Simulation summary

Formula, Case, Theory, Remark, log10 of the per-bond transition state theory rate in s⁻¹ at 80 °C in 1 M etchant
the aqueous cleavage of the Ti-N bond of Ti(OOH)(OH)2-NHTi(OH)3 (a cluster model of titanium nitride in peroxide) by HF2⁻, "3 further explicit waters, etchant at 1 mol/L, a path on which the metal first binds the new group", r²SCAN-D4/SMD//B3LYP-D4, "this method missed its lab check; the change with temperature is unreliable; the metal has fewer neighbors than in many solids, so may react far more easily than its film; the metal may hold too few waters; ωB97M-V's barriers on metals are below measured ones; forms with a further bridge, which can be much lower, were left out", 8.6
the aqueous cleavage of the Si-C bond of Si(OH)3-CH2SiH3 (a cluster model of SiC or SiCO) by F⁻, "3 further explicit waters, etchant at 1 mol/L, associative path", PBE0-D3(BJ)/SMD//B3LYP-D4, this method missed its lab check; the change with temperature is unreliable, -8.8